{"formula": "KRhTe2", "sg": "No. 164", "xc": "r²SCAN", "hole mass (harmonic mean over directions) [m_e]": 0.651}
{"formula": "Sc6ZnIn", "sg": "No. 123", "case": "neutral interstitial B atom, cell size N_atoms = 32", "xc": "HSE", "remark": "doubtful: the cell, or its vacuum, may be too small for this result", "density of states within about 0.4 eV of the Fermi level [states/eV per atom]": 0.763}
{"formula": "Mn2VS4", "sg": "No. 12", "case": "(001) surface plane, slab thickness = 10.4 Å", "xc": "HSE", "density of states within about 0.2 eV of the Fermi level [states/eV per atom]": 0.207, "spin polarisation near the Fermi level [%]": 99.82, "largest spin moment on one atom [μB]": 3.866}
{"formula": "Fe4Co3Pd", "sg": "No. 141", "case": "(110) surface plane, slab thickness = 4.1 Å", "xc": "r²SCAN", "magnetic moment [μB/atom]": 2.28}
{"formula": "Zr4CoPt", "sg": "No. 124", "case": "(110) surface plane, slab thickness = 9.1 Å", "xc": "EAM (force field)", "surface energy [J/m2]": 1.56}
{"formula": "HfMoGa6", "sg": "No. 123", "case": "Ti atom occupying a Hf lattice site, site fraction 1/4", "xc": "r²SCAN+D3(BJ)", "density of states within about 0.4 eV of the Fermi level [states/eV per atom]": 0.362}
{"formula": "YCu2Sb2S2O4", "sg": "No. 139", "xc": "r²SCAN+D3(BJ)", "density of states within about 0.4 eV of the Fermi level [states/eV per atom]": 0.286}
{"formula": "Nb6FeSn", "sg": "No. 200", "case": "Sb atom occupying a Sn lattice site, site fraction 1/4", "xc": "r²SCAN+rVV10", "spin polarisation near the Fermi level [%]": 20.46, "net spin moment of the cell [μB]": 5.996, "largest spin moment on one atom [μB]": 2.667}
{"formula": "BaSrBi4S12", "sg": "C2/m", "xc": "rev-vdW-DF2", "remark": "doubtful: it includes the strain energy of another functional's geometry", "formation energy [eV/atom]": -0.40}
{"formula": "LaY4Se5", "sg": "No. 166", "case": "neutral Y monovacancy (site 1 of 2), cell size N_atoms = 30", "xc": "GGA-PBEsol", "density of states within about 0.4 eV of the Fermi level [states/eV per atom]": 0.446}
{"formula": "Pd3Bi", "sg": "Pmma", "case": "(100) surface, 7.0 Å film", "xc": "HSE", "computed band gap [eV]": 0.00}
{"formula": "BiSeBr", "case": "S substituting for Se in a sheet, 1 in 12", "xc": "vdW-DF3-opt1", "remark": "doubtful", "electron affinity [eV]": 4.89}
{"formula": "CoRuPt2Ni3", "sg": "Imm2", "xc": "HISS", "magnetic moment [μB/atom]": 1.09}
{"formula": "Au4InSb3", "sg": "Cmmm", "xc": "GGA-PBEsol", "volume [Å³/atom]": 22.4}
{"formula": "Hf2ZrCoCu2Al3", "sg": "Amm2", "case": "(110) surface, 7.5 Å film", "xc": "SOGGA", "remark": "doubtful: it includes the strain energy of another functional's geometry", "surface energy [J/m2]": 2.56}
{"formula": "Zr2Ti3NbN6", "sg": "No. 25", "case": "neutral N monovacancy (site 4 of 6), cell size N_atoms = 48", "xc": "HSE", "density of states within about 0.4 eV of the Fermi level [states/eV per atom]": 0.313}
{"formula": "SnHfSe3", "sg": "No. 11", "case": "two-dimensional crystal, 2L", "xc": "DFT-LDA", "ionization potential [eV]": 5.18}
{"formula": "SrLaAgSeTe2", "sg": "No. 63", "case": "As atom occupying a Se lattice site, site fraction 1/6", "xc": "r²SCAN", "lattice constant a [Å]": 4.503, "lattice constant b [Å]": 14.69, "lattice constant c [Å]": 11.24, "mean distance from the doped site to its 6 nearest neighbours [Å]": 2.922, "change in volume per atom [%]": -0.184}
{"formula": "CuBiSeTe", "case": "sheet", "xc": "vdW-DF3-opt2", "ionization potential [eV]": 5.12}
{"formula": "Ba2CaS3", "sg": "No. 164", "case": "P atom occupying a S lattice site (next to 3 Ba and 3 Ca), site fraction 1/12", "xc": "HSE", "remark": "doubtful", "computed widest gap near the Fermi level [eV]": 1.254}
{"formula": "MgSc2Pd4Sn", "sg": "R-3m", "case": "(11-20) surface, 4.6 Å film", "xc": "WC", "work function [eV]": 3.50}
{"formula": "Hf4AuS8", "sg": "I-4m2", "xc": "OFR2", "density of states within about 0.4 eV of the Fermi level [states/eV per atom]": 0.315}
{"formula": "RhNi3", "sg": "No. 221", "xc": "GGA-PBEsol", "elastic constant C12 [GPa]": 191.6, "elastic constant C44 [GPa]": 147.5, "largest spin moment on one atom [μB]": 0.676, "Poisson's ratio (Hill average)": 0.304, "longitudinal speed of sound in a polycrystal [km/s]": 6.050, "transverse speed of sound in a polycrystal [km/s]": 3.210}
{"formula": "B4CO4", "sg": "No. 82", "case": "(110) surface plane, slab thickness = 8.1 Å", "xc": "HSE", "ionization potential [eV]": 7.94}